First-principles data

W$_2$MoSi$_6$ (Fmmm), (0 1 0)-oriented surface, 7.9 Å thick film by PBEsol => DOS near E$_F$ (about ±0.2 eV) 0.604 states/eV per atom
Sb$_3$GaSeS$_3$Te$_2$ (Cm) by rev-vdW-DF2 (remark: doubtful: the gap is so narrow that the bands may be inverted) => directionally averaged hole effective mass (harmonic mean) 0.428 m_0
Mg$_3$Sn (Pm$\bar{3}$m) by revPBE+D3(BJ) (remark: doubtful: it includes the strain energy of another functional's geometry) => heat of formation -0.15 eV/atom
HCdOCl (P6$_3$mc), P substituting for O (P$_{\mathrm{O}}$), 1-in-8 replacement by r2SCAN => total spin moment m$_s$ of the cell 1 μ_B
GaAl$_4$P$_5$ (R3m), (11$\bar{2}$0)-oriented surface, 7.8 Å thick film by PBE => ⟨d$_{NN}$⟩ 2.348 Å, distance between the top and bottom atomic planes of the slab 6.266 Å, smallest interatomic separation 2.335 Å
SnGeSe$_2$, 2D form by PBEsol (remark: doubtful) => electron affinity χ 3.34 eV
Sn$_3$SiGe$_4$ (R3) by SevenNet-0 (machine-learned potential) => mixing enthalpy with respect to R3 Sn$_3$Ge$_5$ and R3 Sn$_3$Si$_5$ -10.42 meV/atom
FeCo, (110)-oriented slab, ~8 Å thick, outermost Co replaced by Ni by PBEsol => workfunction 4.84 eV
GaN, neutral Ga vacancy defect (Vac$_{\mathrm{Ga}}$), gallium-rich, 36 atoms/cell by PBE+D3(BJ) (remark: doubtful: it includes the strain energy of another functional's geometry) => formation enthalpy 7.44 eV
CdZn$_3$S$_2$Se$_2$ (P3m1) by PBE (remark: without LO-TO splitting) => highest optical phonon frequency at Γ 304 cm-1
MgGeN$_2$ (P3m1) by r2SCAN+D3(BJ) => G$_{Hill}$ 79.56 GPa, VRH Young's modulus 202.5 GPa, stiffness matrix element C11 276.3 GPa, stiffness matrix element C12 102.3 GPa, stiffness matrix element C13 70.21 GPa
GeO$_2$, (001)-oriented slab, ~7 Å thick by PBEsol => theoretical bandgap energy 0.45 eV
NiSi (Pmmn), (1 0 0)-oriented surface, 10.4 Å thick film by PBE (remark: doubtful: it includes the strain energy of another functional's geometry) => surface energy 1.48 J/m^2
WS$_2$ (P6$_3$/mmc), 2D form, 1 monolayer by LDA (remark: doubtful: it includes the strain energy of another functional's geometry) => heat of formation -1.00 eV/atom
W$_2$Ti$_2$S$_5$Te$_3$ (Cm) by PBE+D3(BJ) => average volume per atom 20.1 Å^3/atom
Ge$_2$AsP (Cm) by PET-OMAD-S+D3(BJ) (machine-learned potential) => heat of formation -0.01 eV/atom